{"compound": "BN", "space_group": "F-43m", "system": "Ce on B's site, in the growth that favours it most, with chemical potentials relative to the elements of -2.07 eV for Ce and -1.16 eV for B", "method": "r2SCAN with HSE06 band edges", "remark": "not converged with the cell's size; an unsure finite-size correction; not checked against measurements", "E_form at the VBM (q = +2) [eV]": 10.27}